Task: estimate the PBEsol on HSE06 geometries result for a molybdenum-on-aluminum substitution in 2H-aluminium nitride (charge -1, spin 2, about C1 symmetry, nucleus: Al with 4 N at 1.82 to 1.91 Å, 3.11 Å from the atom with the most spin).
Answer: ²⁷Al nuclear quadrupole coupling constant (NQCC) -4.73 MHz and net spin within the atom's Voronoi cell 0.057 electrons

Task: estimate the r²SCAN result for the 12 non-hydroxyl O atoms (those within 4 Å of the defect) at interstitial H (charge +1; as a hydroxyl; nearest metals Ga at 2.4 Å, Ga at 2.7 Å, In at 2.8 Å, In at 2.8 Å and In at 2.8 Å) in amorphous indium-gallium oxide (1:1 In:Ga) (remark: not checked against measurements; a learned potential made the glass; without the cell's charged background, about 0.2 eV higher per unit of positive charge).
Answer: mean O 1s binding energy shift in the initial-state approximation, relative to the same atoms without the defect 0.19 eV

Q: What does HSE06 ΔSCF give for an O atom (bonded to 2 Al at 1.77 to 1.82 Å and 1 In at 2.32 Å; bonded to the added In; 1.8 Å into the amorphous Al2O3 from the interface) at In on Al's site (charge 0; 2.1 Å into the amorphous Al2O3 from the interface) in a stack of bilayer of a-Al<sub>2</sub>O<sub>3</sub> on top of a-InGaZn<sub>4</sub>O<sub>7</sub> (remark: atoms' shifts narrowly missed their lab check; one small model of the interface)?
A: The O 1s chemical shift from the average binding energy in the bulk-like region of the amorphous Al<sub>2</sub>O<sub>3</sub> in the absence of the defect is 0.03 eV.

Task: estimate the RPBE//rev-vdW-DF2 result for N<sub>2</sub>H<sub>4</sub>* on Ru(10-15) bearing 1.2 pre-adsorbed 1,3-cyclohexadiene (chd) molecules per nm² (1.69 nm² cell, chd: 1,3-cyclohexadiene) (remark: the same calculation in rev-vdW-DF2 missed its lab check on clean surfaces; the clean surface's cell may differ in width).
Answer: adsorption energy penalty vs. the clean surface (positive = weaker binding) 0.37 eV

Task: estimate the HSE06 on r2SCAN geometries result for an O atom (bonded to 2 In and 1 Zn at 1.85 to 2.23 Å) in amorphous In-Ga-Zn-O (In:Ga:Zn = 4:1:1) (quenched structure 7, no defects) (remark: such values missed their lab check; a learned potential made the glass).
Answer: ¹⁷O quadrupolar coupling constant C_Q 4.29 MHz

Q: What does HSE06 on r2SCAN geometries give for AlP (F-43m) with Te on 6.25% of the P sites (1.5×10²¹ cm⁻³) (periodic array of neutral dopants, at the undoped r2SCAN lattice, no spin-orbit coupling) (remark: not checked against measurements)?
A: The free-electron-to-donor ratio n/N<sub>D</sub> is 1 and the theoretical undoped band-gap energy E<sub>g0</sub> is 2.284 eV.

Task: estimate the rev-vdW-DF2 on r2SCAN+rVV10 geometries result for the reaction Si-H + HBr → Si-Br + H2 of one molecule with one Si-H bond in Si-rich a-SiN:H with 13 at.% H (Si<sub>52</sub>N<sub>56</sub>H<sub>16</sub> model) (one representative bond, length 1.49 Å, reacting Si center with 2 H and 2 N neighbors, departing H with 1 Si) (remark: the same calculation in r2SCAN+rVV10 missed its lab check on reaction energies; the glass is a bond-switching model).
Answer: E<sub>products</sub> − E<sub>reactants</sub> (free molecule and empty glass as reactants, byproduct removed to the gas phase) -0.41 eV

Q: What does HSE06 on r2SCAN geometries give for an In atom (bonded to 5 O; 3.93 Å from the defect) at interstitial H (charge -1; as H on metal; nearest metals In at 1.9 Å, In at 1.9 Å, In at 2.4 Å, In at 3.1 Å and In at 3.2 Å) in amorphous indium-gallium oxide (3:1 In:Ga) (remark: such values missed their lab check, which had only other elements; a learned potential made the glass; usually not the lowest form at this charge)?
A: The C_Q(¹¹⁵In) is -167 MHz.